First-principles data

FeCo₅ in C2/m by r²SCAN -> average Bader volume per Fe atom 10.6 Å3, average Bader volume per Co atom 11.2 Å3
EuPdAl₄Si₂ in P4/mmm by r²SCAN -> V/N 18.1 Å3/atom
Pd₅SiBi in P4/mmm by r²SCAN -> shear modulus μ 42.2 GPa, modulus of elasticity in tension 116 GPa, lateral contraction ratio ν 0.37, density 11.1 g/cm3, bulk modulus under hydrostatic loading 152 GPa, universal elastic anisotropy index 1.0
Sc5Mg2Rh2Ag in P4/mbm by r²SCAN -> V/N 21.2 Å3/atom
NiMo₆Te₈ in P1 by r²SCAN -> worst-axis ρ0λ 280 ×10⁻¹⁶ Ω m²
C₄H₁₃NO₆P₂Zn in P1̄ by r²SCAN+rVV10 -> H–O nearest-neighbor distance 1.00 Å, N–H nearest-neighbor distance 1.03 Å, H–C nearest-neighbor distance 1.09 Å, P–O nearest-neighbor distance 1.52 Å, Zn–O nearest-neighbor distance 1.91 Å
La7Mg in Fm-3m by r²SCAN -> plasma frequency 2.95 eV, rms Fermi velocity ⟨v_F²⟩^(1/2) 3.29 ×10⁵ m/s, ρλ 20.1 ×10⁻¹⁶ Ω m²
AuZnIn₄ in P4/mmm by r²SCAN -> imaginary dielectric function ε2 (interband only) at 0.5 eV 95, imaginary dielectric function ε2 (interband only) at 0.75 eV 50, imaginary dielectric function ε2 (interband only) at 1 eV 32, imaginary dielectric function ε2 (interband only) at 1.25 eV 34, imaginary dielectric function ε2 (interband only) at 1.5 eV 52, imaginary dielectric function ε2 (interband only) at 2 eV 26
La₂CuGa in Pmmn by r²SCAN -> L* value 81, CIELAB red-green coordinate a* 3, b* coordinate in CIELAB colour space 3, CIE 1976 a,b chroma 4
FeCoAlB₂ in Amm2 by r²SCAN -> C44 139 GPa, C55 143 GPa, C66 173 GPa
Sr16Mn8O29 in P1 by HSE06 -> max abs(m) in Mn atomic spheres 3.20 μB
C6H14N8O10S in C2/c by HSE06 -> theoretical Eg (direct) 4.52 eV, bandgap calculated with spin–orbit coupling (SOC) 4.38 eV
MgHfFe₄ in F4̄3m by r²SCAN -> unscreened Drude ħω_p 3.83 eV, lowest plasmon frequency 8.23 eV, localised surface plasmon Q factor (−ε1/ε2) for 633 nm light 0.13, solar absorptance αs (opaque) 39 %, fraction of daylight transmitted by a 10-nm-thick film 24 %, mean interband ε″ (800–2500 nm) 49
WPtCu in P4/nmm by r²SCAN -> W 5d electron count per atom (filled states) 4.9, DOS-weighted average of E − EF over occupied W 5d states -3.18 eV, Pt 5d electron count per atom (filled states) 8.9, DOS-weighted average of E − EF over occupied Pt 5d states -4.09 eV, Cu 3d electron count per atom (filled states) 9.8, DOS-weighted average of E − EF over occupied Cu 3d states -2.51 eV
Ca4Cu3Zn2P5 in P63/mmc by r²SCAN -> average Bader charge of Ca 1.44 e, average Bader charge of Cu -0.08 e, average Bader charge of Zn 0.63 e, average Bader charge of P -1.36 e
HfZrAu in P4/mmm by r²SCAN -> average Bader charge of Au -1.52 e
MgAg₄Ga₄ in C2/m by r²SCAN -> C_abs/V of a small sphere in water (400–700 nm) 12 μm²/μm³, C_abs/V of a small sphere in water (700–1350 nm) 2.1 μm²/μm³
AgC2N5 in P21/c by r²SCAN -> average Bader volume per Ag atom 20.8 Å3, average Bader volume per C atom 8.0 Å3, average Bader volume per N atom 13.3 Å3
Ba₂CuAu₄Ge₃ in P4̄m2 by r²SCAN -> bulk modulus B 75 GPa
Mg₂(BO₃)F in Pnma by r²SCAN -> B 2p electron count per atom (filled states) 1.0, band center ε_2p − E_VBM of occupied B states -4.40 eV, O 2p electron count per atom (filled states) 5.2, band center ε_2p − E_VBM of occupied O states -2.74 eV, F 2p electron count per atom (filled states) 5.8, band center ε_2p − E_VBM of occupied F states -4.91 eV
LiCd₂InS₄ in Cm by r²SCAN -> hole effective mass along the b axis 0.58 m_e, hole effective mass mh* at 4° from [001] 1.8 m_e, hole effective mass at 4 degrees from the direction perpendicular to the bc plane 2.8 m_e
Li₂Ca₄Si₄O₁₃ in P1̄ by r²SCAN shifted to the HSE06 gap -> absorption threshold for vertical transitions at α = 1 μm⁻¹ 6.98 eV, theoretical absorption onset relative to the band gap 0.69 eV, absorption threshold for vertical transitions at α = 10 μm⁻¹ 7.93 eV, optical absorption coefficient for vertical transitions at a wavelength of 589 nm 0.00 per μm, theoretical maximum power conversion efficiency of a 0.5 μm thick solar cell from direct absorption 0.0 %
Bi₄Ge₃O₁₂ in I4̄3d by r²SCAN -> average Bader volume per Bi atom 20.1 Å3, average Bader volume per Ge atom 8.0 Å3, average Bader volume per O atom 15.6 Å3
LiZr3Se6 in P-3m1 by r²SCAN+rVV10 -> average Bader charge of Li 0.89 e, average Bader charge of Zr 1.95 e, average Bader charge of Se -1.12 e